Crystal, Symmetry, Method, Remark, Result
Au1 Ge4 Ir3 Sr2, "P-4m2, #115", r2SCAN, -, unscreened plasma energy of free electrons 3.93 eV; least unscreened plasma energy over polarisations 2.59 eV; lowest plasmon 14.98 eV; plasmonic quality −ε1/ε2 at 633 nm 0.71; sunlight absorbed by an opaque piece 36 %; daylight through a 10 nm film 38 %
Bi1 La5 S4, "I4/mmm, #139", r2SCAN+rVV10, -, interband ε2 (0.5 eV) 34; interband ε2 (0.75 eV) 10; interband ε2 (1 eV) 5.6; interband ε2 (1.25 eV) 3.4; interband ε2 (1.5 eV) 2.9; interband ε2 (2 eV) 3.2
Ga1 La4 Pt1, "P21/m, #11", r2SCAN, -, "electrons per atom (filled shells, Ga 4s) 1.3; band centre from the Fermi level (filled shells, Ga 4s) -5.76 eV; electrons per atom (filled shells, Ga 4p) 2.2; band centre from the Fermi level (filled shells, Ga 4p) -1.12 eV"
Cs1 Eu1 S4 Ta1, "P21/m, #11", r2SCAN+rVV10, -, distance to the next valence band of its spin 0.00 eV; distance to the valence top of the other spin 2.19 eV
Ir1 O6 Rh1 Yb2, "C2/m, #12", r2SCAN, -, states at the Fermi level per eV per atom of its element (Yb 5d) 0.029; states at the Fermi level per eV per atom of its element (Yb 4f) 2.92; states at the Fermi level per eV per atom of its element (Rh 4d) 0.17; states at the Fermi level per eV per atom of its element (Ir 5d) 0.67; states at the Fermi level per eV per atom of its element (O 2p) 0.094
LaAgSn, Pnma, r2SCAN, -, states at the Fermi level per eV per atom of its element (La 5d) 0.53; states at the Fermi level per eV per atom of its element (La 4f) 0.036; states at the Fermi level per eV per atom of its element (Ag 4d) 0.032; states at the Fermi level per eV per atom of its element (Sn 5s) 0.005; states at the Fermi level per eV per atom of its element (Sn 5p) 0.14
scheelite-type LiScF4, -, r2SCAN, -, shear modulus 33.9 GPa; Young's modulus 91.5 GPa; Poisson ratio 0.35; density 3.42 g/cm³; hydrostatic bulk modulus 100 GPa; universal anisotropy index 1.9
Ba1 Er2 Ni1 O5, "Immm, #71", r2SCAN+U shifted to the HSE06 gap, -, refractive index at 589 nm (along a) 2.05; refractive index at 589 nm (along b) 2.04; refractive index at 589 nm (along c) 2.07
Hf1 O1 Zr4, "C2/c, #15", r2SCAN, -, interband ε2 (3 eV) 15; interband ε2 (5 eV) 7.9
Ta2CoIrGe2, Pm, r2SCAN shifted to the HSE06 gap, -, refractive index at long wavelengths 4.05; electronic permittivity 16.4; refractive index at 589 nm 4.89; birefringence at long wavelengths 0.032; birefringence at 589 nm 0.059; onset of direct absorption at 1 per μm 2.17 eV
Ca2 Ga4 Pd1 Zn3, "P-4m2, #115", r2SCAN, -, shear modulus 28.1 GPa; Young's modulus 74.4 GPa; Poisson ratio 0.32; density 5.84 g/cm³; hydrostatic bulk modulus 68.4 GPa; universal anisotropy index 0.26
Al4 Au4 Pd5, "I4/m, #87", r2SCAN, -, volume 15.3 Å³/atom
chalcopyrite ZnGeP2, "I-42d, #122", r2SCAN, -, field gradient Vzz (Zn) 0.76 ×10²¹ V/m²; field gradient's asymmetry (Zn) 0.00; quadrupole coupling size (Zn) 2.25 MHz; highest NQR line (Zn) 0.676 MHz; field gradient Vzz (Ge) 0.022 ×10²¹ V/m²; field gradient's asymmetry (Ge) 0.00
Cu3 La2 Zn2, "Cmcm, #63", r2SCAN, -, permittivity at 633 nm (ε1) -8.9; permittivity at 633 nm (ε2) 16
Ag3 Ga3 Zn2, "P-1, #2", r2SCAN, -, elastic constant (C11) 102 GPa; elastic constant (C12) 71.1 GPa; elastic constant (C13) 69.0 GPa; elastic constant (C22) 118 GPa; elastic constant (C23) 66.5 GPa; elastic constant (C33) 120 GPa
Ho2 Te5, "Cmcm, #63", r2SCAN+rVV10, -, states at Fermi level with spin-orbit coupling 0.16 per eV per atom
RhPdPt14, Amm2, r2SCAN, -, "sizes of spin moments (with spin-orbit coupling, Rh) 0.78 μB; sizes of spin moments (with spin-orbit coupling, Pd) 0.24 μB; sizes of spin moments (with spin-orbit coupling, Pt) 0.18 μB; net spin moment (with spin-orbit coupling) 3.40 μB per formula unit"
Ba2 Li1 N4 Re1, "P21/m, #11", r2SCAN, -, bulk modulus 66 GPa
Cd2 Cu1 Ga1 S4, "Cm, #8", r2SCAN, -, elastic constant (C11) 110 GPa; elastic constant (C12) 45.3 GPa; elastic constant (C13) 54.1 GPa; elastic constant (C22) 94.6 GPa; elastic constant (C23) 47.6 GPa; elastic constant (C33) 87.5 GPa
F11 Fe1 Zr2, "Ibam, #72", HSE06, -, computed least direct gap 5.13 eV
CuMg31O32, Pm-3m, HSE06, -, computed band gap 3.35 eV
Y3CrO6, R-3, HSE06, -, computed band gap 4.85 eV
P1 Se2 Si1 Y4, "P2/m, #10", r2SCAN, "metallic, and in good metals electrons carry most of the heat", bulk over shear modulus 1.47; longitudinal sound speed 5.53 km/s; transverse sound speed 3.30 km/s; mean sound speed 3.65 km/s; Debye temperature 376 K; minimum lattice thermal conductivity 0.81 W/(m K)
Bi1 Np2 Rb3 Te6, "C2/m, #12", r2SCAN+rVV10, -, "electrons per atom (filled shells, Np 5f) 4.2; band centre from the valence band top (filled shells, Np 5f) -0.49 eV; electrons per atom (filled shells, Te 5s) 1.7; band centre from the valence band top (filled shells, Te 5s) -10.43 eV; electrons per atom (filled shells, Te 5p) 4.7; band centre from the valence band top (filled shells, Te 5p) -2.00 eV"
Ag2Te, P-3m1, r2SCAN+rVV10, -, nearest neighbours (Ag–Te) 2.80 Å
Rh4 V1 Zn3, "R-3m, #166", r2SCAN, -, interband ε2 (0.5 eV) 66; interband ε2 (0.75 eV) 44; interband ε2 (1 eV) 27; interband ε2 (1.25 eV) 22; interband ε2 (1.5 eV) 27; interband ε2 (2 eV) 44
rock-salt PrN, Fm-3m, r2SCAN, -, mean Bader charge (Pr) 1.84 e; mean Bader charge (N) -1.84 e
Au1 Cu1 Ti1 Zr1, "P4mm, #99", r2SCAN, -, "electrons per atom (filled shells, Au 5d) 9.6; band centre from the Fermi level (filled shells, Au 5d) -5.35 eV"
Y2Ru2Ge2C, C2/m, r2SCAN, -, energy of formation -0.76 eV/atom
BaZr2F11, Ibam, r2SCAN, -, log moment slope with log volume 0.02; hydrostatic bulk modulus 44.4 GPa
Ge1 Nb1 Ta1, "Fmmm, #69", r2SCAN, -, interband ε2 (3 eV) 16; interband ε2 (5 eV) 11
In1 Ir1 Ti6, "Pm-3, #200", r2SCAN, -, states at the Fermi level 1.16 per eV per atom